Simulation summary

DD-PBE0 on HSE06 geometries predicts that Nb on Zr's site next to Sc on Zr's site in monoclinic ZrO2 [P21/c] (charge +1, spin 1/2, about C1 symmetry, nucleus: O with 2 Zr at 2.18 to 2.26 Å and 1 Sc at 2.20 Å, with the most spin) (remark: a lower, rearranged state exists) has an isotropic hyperfine interaction with the oxygen-17 nucleus of -40.2 MHz, a ¹⁷O dipolar hyperfine coupling T (A∥ = a_iso + 2T) of -119 MHz, a ¹⁷O nuclear quadrupole coupling e²Qq/h of -14.1 MHz and a net spin within the atom's Voronoi cell of 0.807 electrons.

DFT-r2SCAN gives an O atom (bonded to 1 In and 3 Zn; 2.69 Å from the defect) at interstitial H (charge -1; as H on metal; nearest metals In at 1.9 Å, In at 2.1 Å, Zn at 2.7 Å, Zn at 2.9 Å and In at 3.1 Å) in a-InGaZnO (In:Ga:Zn = 5:1:6) (remark: not checked against measurements; a learned potential made the glass; usually not the lowest form at this charge; without the cell's charged background, about 0.2 eV higher per unit of positive charge; with the core hole its sign may differ) an initial-state chemical shift of the O 1s binding energy from its mean in the defect-free film of 0.08 eV and an initial-state ΔBE(O 1s) vs. the same atom without the defect of -0.14 eV.

DFT-r2SCAN predicts that Mg at the [1-210](20-21) STGB in hcp Ru (tilt axis [1-210], boundary plane (20-21)) (Γ = 1/0.72 atoms/nm²) (remark: not checked against measurements; the host has moments that may be an artifact) has a free surface segregation energy E_seg (bulk Ru substitutional reference, as-cleaved solute site, exothermic negative) of -1.94 eV.

r2SCAN with a full core hole gives an O atom (neighbours Ga at 1.90 Å (which has 4 O), Zn at 2.01 Å (4 O), Zn at 2.06 Å (4 O), Zn at 2.12 Å (4 O)) in amorphous ternary oxide containing gallium and zinc in a mole ratio of 1 to 1 (pristine, quenched model 8, 1 eV broadening, energies calibrated against the measured ZnO peak) (remark: not checked against measurements; a learned potential made the glass) a σ_peak (O K-edge absorption, 1st of 2 peaks) of 1.64 Mb and a σ_abs at O K-edge peak 2 of 2 of 0.78 Mb.

HSE06 on r2SCAN geometries predicts that an In atom (bonded to 6 O; 3.30 Å from the defect) at an O vacancy holding one H (charge +1; as H on metal; the missing O was bonded to 1 In and 3 Ga; nearest metals Ga at 1.9 Å, Ga at 1.9 Å, Ga at 2.2 Å, In at 2.3 Å and Ga at 3.4 Å) in amorphous ternary oxide containing indium and gallium in a mole ratio of 1 to 2 (remark: such values missed their lab check, which had only other elements; a learned potential made the glass) has a ¹¹⁵In nuclear quadrupole coupling constant (C_Q) of -145 MHz.

rev-vdW-DF2 predicts that the reaction C2H6* → C2H5* + H* on Si-terminated Mo5Si3(110) (remark: not checked against measurements) has a ΔE_rxn (species adsorbed separately) of -0.28 eV.

DFT-r2SCAN predicts that Ti-site Cd at the energy barrier top for 1/3[-12-10] shear on (10-10) in titanium (Ti) [No. 194] (remark: not checked against measurements; this method probably overstates the magnetism) has a segregation energy at the site closest to the fault plane (negative = bound) of -0.140 eV and a segregation energy at the lowest-energy site near the fault (negative = bound) of -0.204 eV.

HSE06 band edges on the r2SCAN+rVV10 line-up gives the short-circuited RuO2(100)/Pca2_1-Hf0.5Zr0.5O2(001)/RuO2(100) heterostructure with each electrode terminated by its O plane (8 cation planes thick, ordered alloy, rutile RuO2 strained to fit the film, abrupt single-domain model, polarization counted from cubic fluorite, with 1 O removed for each outermost cation at its top interface, polarized away from the top interface) (remark: this method missed its lab check; an electrode reconstructed; sensitive to spin) an electron Schottky barrier height with polarization pointing away from the interface of 2.65 eV, an n-type Schottky barrier with polarisation pointing towards the interface of 2.24 eV, a depth of the valence-band maximum below the electrode Fermi level (P away from the interface) of 3.11 eV and a hole Schottky barrier height with polarization pointing toward the interface of 3.52 eV.

DFT-HSE06 predicts that a Pd_{Si} center in beta-silicon nitride (charge -1, spin 3/2, about Cs symmetry, nucleus: N with 2 Si at 1.66 to 1.67 Å and 1 Pd at 2.01 Å, 2.01 Å from the atom with the most spin, mean of 2 alike) (remark: the ground state is unsure) has a ¹⁴N Fermi contact hyperfine constant of 10.5 MHz, a dipolar hyperfine coupling T of ¹⁴N (A∥ = A_iso + 2T) of 3.18 MHz, a ¹⁴N quadrupole coupling constant e²qQ/h of -2.17 MHz, a quadrupolar asymmetry parameter η_Q of 0.58, a net spin within the atom's Voronoi cell of 0.251 electrons and a site-projected net spin of s character (PAW sphere) of 0.013 electrons.

rev-vdW-DF2 predicts that an ordered monolayer of the alcohol C18H38O (R-OH → RO* + H*, R = octadecyl, H* on a surface anion) on pristine MgO(100) (remark: this kind of calculation missed its lab check; at one density or more, protons moved, so the layer isn't quite the equation's product) has a SAM packing density with the lowest energy per adsorbate (3.25 vs 3.79 vs 4.55) of 4.55 molecules/nm².

PBEsol on HSE06 geometries predicts that B on Si's site next to interstitial Ni in diamond cubic Si [Fd-3m] (charge 0, spin 1/2, about Cs symmetry, nucleus: Ni with 1 B at 2.10 Å and 7 Si at 2.44 to 2.77 Å, part of the defect and with the most spin) (remark: transition-metal guests' couplings missed their lab check; another electronic state than HSE06's; the orbital term is left out, and may be large) has a dipolar hyperfine parameter T for ⁶¹Ni (A_∥ = A_iso + 2T) of -6.01 MHz.

ωB97M-V//r2SCAN+rVV10 gives the reaction O-H* + InMe3 → O-InMe2* + CH4 (first ligand exchange) on GaN(0001) with every top Ga atom capped, three in four by OH and one in four by H2O (A = 1.05 nm² per surface cell) (remark: r2SCAN+rVV10 missed its lab check on barriers; other bonds change too; the polar slab has an unscreened field) a barrier height referenced to the adsorbed state of 0.44 eV, a transition-state energy relative to the separated reactants of -0.50 eV, a reverse barrier from the adsorbed products of 1.81 eV and an overall kinetic barrier for reaction and desorption (largest cumulative climb between any state and a later one) of 0.44 eV.

r2SCAN+rVV10 on r2SCAN geometries gives cleavage along a (10-10) plane doped with S at N sites in aluminum nitride (AlN) [No. 186] (wurtzite, 1.62 S atoms/nm² (1 per 4 primitive surface cells), charge-neutral supercell, cleaved across an interlayer spacing of 1.79 Å, both faces terminated by Al and N) (remark: not checked against measurements; may depend on the slab's thickness) a change in relaxed cleavage energy per sulfur atom (energy of segregation from the crystal to the cleaved surface, negative means embrittlement) of -4.29 eV, a relative shift of the relaxed separation work from the pure-crystal value of -21.2 % and a relaxed work of separation W_sep (both surfaces combined) of 4.13 J m-2.

HSE06 on r2SCAN+rVV10 geometries gives Ga-doped rocksalt Zn0.67Mg0.33O with Ga on 4.17% of cation sites and charge-compensating cation vacancies on 2.08% (zero stress, one Zn29Mg16Ga2O48 special quasirandom structure (SQS)) (remark: this method missed its lab check) a calculated energy band gap (counting any defect levels) of 3.61 eV.

rev-vdW-DF2 predicts that the reaction ScCp2Cl* → ScCp2* + Cl* on Al/Sc-terminated Al3Sc(111) precovered with 6.9 Cl per nm² (2.03 nm² cell) (remark: this method missed its lab check on clean surfaces' barriers; the barrier may be too high, as the path starts above the reactants' lowest state; any barrier to entering the layer is left out) has a transition-state energy referenced to the vapor-phase reactant of -0.29 eV.

DFT-r2SCAN predicts that wurtzite AlN with Li on 8.33% of the cation sites and V on 8.33% of the cation sites (stress-free, one quasi-random Al40Li4V4N48 cell, lowest unconstrained path found for polarization reversal in 48 formula units) (remark: not checked against measurements; a structure has almost no gap, so the k-mesh may be too coarse; a structure wasn't relaxed in its final electronic state; an electronic state is unsure) has a ferroelectric switching barrier of 63.4 meV per formula unit.

rev-vdW-DF2 predicts that Ti(C6H6) adsorbed on the (131) surface of C54-phase TiSi2 with mixed Si/Ti termination (lattice parameters a < b < c) has a shortest Ti–Si bond length between adsorbate and surface of 2.53 angstrom, a shortest bond from adsorbate Ti to surface Ti of 2.82 angstrom, a shortest C–Ti bond length between adsorbate and surface of 2.43 angstrom, a max. Ti-C bond length (adsorbate) of 2.37 angstrom and a length of the longest C-C bond within the adsorbed species of 1.46 angstrom.

r2SCAN on HSE06 geometries gives Si on Al's site next to interstitial H in θ-Al2O3 [C2/m] (charge +1, spin 1/2, on the Al site with 4 O at a mean 1.77 Å, about C1 symmetry, nucleus: O with 1 Si at 1.66 Å and 2 Al at 1.91 to 1.96 Å, 2.16 Å from the atom with the most spin) (remark: this charge is never the stable one; in a test radical the isotropic part was over 25% off the all-electron value) an isotropic hyperfine interaction with the oxygen-17 nucleus of -56.8 MHz and a ¹⁷O dipolar hyperfine coupling T (A∥ = a_iso + 2T) of -10.4 MHz.

DFT-r2SCAN predicts that an O atom (bonded to 1 In and 2 Ga at 1.86 to 2.11 Å) in amorphous ternary oxide containing indium and gallium in a mole ratio of 1 to 5 (defect-free, melt-quenched sample 6) (remark: such values missed their lab check; a learned potential made the glass) has a nuclear quadrupole coupling constant C_Q of ¹⁷O of 5.70 MHz and a η_Q of 0.52.

rev-vdW-DF2//r2SCAN+rVV10 gives the ligand transfer F* + GaCl3 → Cl* + GaFCl2, which hands Cl to a top In atom (originally bonded to 3 O and 3 F) on F-covered bixbyite In2O3(111) with 3.4 F atoms per nm² (surface area of 1.78 nm² per cell) (remark: not checked against measurements) an energy of the most strongly bound state found relative to the separated reactants of -1.98 eV and a ΔE from the most strongly bound state found to the isolated products of 1.95 eV.

HSE06 on r2SCAN geometries gives an O atom (bonded to 3 Zn; 2.73 Å from the defect) at an O vacancy with one H 2.6 Å away (charge -1; as H on metal; the missing O was bonded to 1 Ga and 2 Zn; the metals nearest to the vacant site are Zn at 1.4 Å, Zn at 1.5 Å, Zn at 1.8 Å, Ga at 2.5 Å and Zn at 2.9 Å) in amorphous Ga-Zn oxide (Ga:Zn = 1:5) (remark: such values missed their lab check; a learned potential made the glass; it may ionize in a larger cell; metals trap two of the electrons, and in HSE06 such forms are almost never as stable as charge +1) a nuclear quadrupole coupling constant C_Q of ¹⁷O of 5.73 MHz.

r2SCAN-D4/SMD//B3LYP-D4 predicts that H3O⁺-assisted cleavage of the Si–O bond by H3PO4 in water for the Si(OH)F2-OSiH3 cluster model of SiO2 (3 extra explicit H2O, [preassociated etchant] = 1 M, associative mechanism) (remark: this method missed its lab check) has a free energy of activation ΔG_act (25 °C, max. rise from reactants or any prior minimum) of 63.3 kJ/mol and a log10 of the per-bond transition state theory rate in s⁻¹ at 25 °C with 1 M preformed etchant complex of 1.7.

LAK + Landauer transport predicts that interstitial O at the Σ5 (310)[001] symmetric tilt grain boundary in θ-CuAl2 (with 1.1 solute atoms per square nanometre) (remark: the same calculation in r2SCAN missed its lab check on pure metals' clean boundaries; may include another fault beside the boundary; may not be converged) has a ΔRA relative to the clean boundary of 0.162 fΩ m², a RA of 0.686 fΩ m², a mean electron reflectance of 38.4 % and a Landauer conductance per unit area of 0.5599 ×10¹⁵ S/m².

CCSD(T)//ωB97X-D3(BJ) predicts that the gas-phase dissociative electron attachment e⁻ + AsCl2(NEt2) → AsCl(NEt2)⁻ + Cl (remark: not checked against measurements) has a thermochemical onset at 0 K of 1.83 eV.